Simulation summary

Compound; Space group; Functional; Remark; Result
monoclinic Sc2Zr3C4; C2/m; PET-OMat-S (machine-learned potential); -; frequency of the lowest Γ-point optical mode (negative values denote imaginary frequencies) 162.4 cm-1
orthorhombic ScTi3; Cmcm; MACE-MPA-0 (machine-learned potential); -; frequency of the lowest Γ-point optical mode (negative values denote imaginary frequencies) 109.3 cm-1
Ru2PtNiAl4; P4mm; MACE-MPA-0 (machine-learned potential); -; frequency of the lowest Γ-point optical mode (negative values denote imaginary frequencies) 73.11 cm-1
orthorhombic V9Cu; Cmmm; MACE-MPA-0 (machine-learned potential); -; frequency of the lowest Γ-point optical mode (negative values denote imaginary frequencies) 31.85 cm-1
Co4Ni5; I4/mmm; EAM (force field); -; frequency of the lowest Γ-point optical mode (negative values denote imaginary frequencies) 172.3 cm-1
Li2SrSe2; P-3m1; DFT (PBEsol); -; "frequency of the lowest Γ-point optical mode (negative values denote imaginary frequencies) 101.0 cm-1; direction-averaged optical dielectric constant 4.942; orientationally averaged refractive index in the long-wavelength limit 2.223; optical birefringence (extraordinary minus ordinary) -0.006"
monoclinic Ti5CrN6; C2/m; DFT (PBEsol); not the ground state; frequency of the lowest Γ-point optical mode (negative values denote imaginary frequencies) 155.9 cm-1
tetragonal La4CuZn; P4/mmm; MACE-MPA-0 (machine-learned potential); -; frequency of the lowest Γ-point optical mode (negative values denote imaginary frequencies) 35.72 cm-1
tetragonal Sc2RuPd; P4/mmm; DFT (PBEsol); -; frequency of the lowest Γ-point optical mode (negative values denote imaginary frequencies) 130.5 cm-1
trigonal V2SnO6; P-31m; SevenNet-l3i5 (machine-learned potential); -; frequency of the lowest Γ-point optical mode (negative values denote imaginary frequencies) 129.7 cm-1
trigonal Ba6NiCu; P-31c; SevenNet-l3i5 (machine-learned potential); -; frequency of the lowest Γ-point optical mode (negative values denote imaginary frequencies) 24.22 cm-1
BaCaAu2As2; P-3m1; DFT (PBEsol); -; frequency of the lowest Γ-point optical mode (negative values denote imaginary frequencies) 45.70 cm-1
tetragonal ScTiTaO6; P42nm; SevenNet-0+D3(BJ) (machine-learned potential); -; frequency of the lowest Γ-point optical mode (negative values denote imaginary frequencies) 17.51 cm-1
monoclinic MgSnZn2O4; Cm; DFT (PBEsol); -; frequency of the lowest Γ-point optical mode (negative values denote imaginary frequencies) 62.92 cm-1
tetragonal Zr4Zn3Al; P4/mmm; DFT (PBEsol); -; frequency of the lowest Γ-point optical mode (negative values denote imaginary frequencies) 73.17 cm-1
BaAg2Zn2; I4/mmm; WC; -; frequency of the lowest Γ-point optical mode (negative values denote imaginary frequencies) 49.36 cm-1